Simulation summary

PET-OMAD-S (machine-learned potential) gives Cd4SSeTe2 (space group Cmmm) (remark: without LO-TO splitting) an ω_max(Γ) of 175 cm^-1.

MACE-MPA-0 (machine-learned potential) gives Ag2CdSiSe2Te2 (space group C2) (remark: without LO-TO splitting) an ω_max(Γ) of 340 cm^-1.

SevenNet-l3i5 (machine-learned potential) gives tetragonal Mo3Ru5 (space group P4/mmm) (remark: without LO-TO splitting) an ω_max(Γ) of 215 cm^-1.

MACE-MPA-0 (machine-learned potential) predicts that orthorhombic RuWSc (space group Imma) (remark: without LO-TO splitting) has an ω_max(Γ) of 240 cm^-1.

MACE-MPA-0 (machine-learned potential) predicts that monoclinic Ag6Au2Ti (space group C2/m) (remark: without LO-TO splitting) has an ω_max(Γ) of 171 cm^-1.

HISS predicts that hexagonal Zn5Mo (space group P-62m) (remark: without LO-TO splitting) has an ω_max(Γ) of 254 cm^-1.

MACE-MPA-0 (machine-learned potential) gives trigonal Hg3Mg3Se2Te4 (space group P3m1) (remark: without LO-TO splitting) an ω_max(Γ) of 276 cm^-1.

DFT-HSE06 predicts that cubic In6K (space group Pm-3m) (remark: without LO-TO splitting) has an ω_max(Γ) of 242 cm^-1.

DFT-PBEsol gives monoclinic La6As3PSe2 (space group C2/m) (remark: without LO-TO splitting) an ω_max(Γ) of 234 cm^-1.

PET-OMat-S (machine-learned potential) predicts that rhombohedral Cd3Mg2S4Te (space group R3m) (remark: without LO-TO splitting) has an ω_max(Γ) of 358 cm^-1.

DFT-PBEsol gives rhombohedral MoTa7 (space group R-3m) (remark: without LO-TO splitting) an ω_max(Γ) of 193 cm^-1.

DFT-PBEsol gives rhombohedral NaClF6 (space group R-3m) (remark: without LO-TO splitting) an ω_max(Γ) of 618 cm^-1.